Simulation summary

HfSc8Ge3N3 (Cm), middle dopant pair by HSE (remark: doubtful: it includes the strain energy of another functional's geometry) -> interaction energy of the pair (negative for attraction) 0.324 eV
Mg2Cd4Hg2AsTe7 (P1), long dopant–dopant distance by r2SCAN+D3(BJ)-ATM+SOC (remark: doubtful: it includes the strain energy of another functional's geometry) -> interaction energy of the pair (negative for attraction) 0.038 eV
Pt8GaCu7 (P2/m), long dopant–dopant distance by r²SCAN (remark: doubtful: the cell, or its vacuum, may be too small for this result) -> interaction energy of the pair (negative for attraction) 0.092 eV
Fe8NiGa3 (C2), long dopant–dopant distance by optB88-vdW (remark: doubtful: it includes the strain energy of another functional's geometry) -> interaction energy of the pair (negative for attraction) -0.050 eV
Ga8RhSe7 (P-3m1), long dopant–dopant distance by PET-OMat-S (machine-learned potential) (remark: doubtful: it includes the strain energy of another functional's geometry) -> interaction energy of the pair (negative for attraction) -1.111 eV
Mg2Zn4S5N (Cm), two dopants in close proximity by HSE (remark: doubtful: it includes the strain energy of another functional's geometry) -> interaction energy of the pair (negative for attraction) 0.019 eV
Ba2Ga4PSe7 (P1), middle pair by r2SCAN+D3(BJ)-ATM (remark: doubtful: it includes the strain energy of another functional's geometry) -> interaction energy of the pair (negative for attraction) -0.957 eV
Ag3CdBi8S15 (P1), two dopants in close proximity by r²SCAN -> interaction energy of the pair (negative for attraction) 0.132 eV